At the PBE-D3(BJ) level, CAN-type SiO2 at 348 K and 6 bar shows an energy above the quartz form of 10.4 kJ/mol per T.
According to PBE-D3(BJ), the AlPO4 cancrinite framework at a temperature of 339 K and a pressure of 8 bar has an energy above the quartz form of 10.4 kJ/mol per T.